First-principles data

At the DFT-PBEsol level, CuSnO3 [Pca21] shows a DOS near EF (about ±0.4 eV) of 0.345 states/eV per atom.